1. amorphous In-Ga-Zn oxide (In:Ga:Zn = 2:1:1), O atom (bonded to 2 In, 1 Ga and 1 Zn; 3.32 Å from the defect) at an O vacancy holding one H (charge +1; as H on metal; the missing O was bonded to 1 In and 2 Ga; nearest metals Ga at 1.8 Å, In at 2.0 Å, Ga at 2.7 Å, Zn at 3.2 Å and In at 3.3 Å): r²SCAN (remark: such values missed their lab check; a learned potential made the glass) quadrupole coupling C_Q of ¹⁷O -2.63 MHz, field-gradient asymmetry η 0.28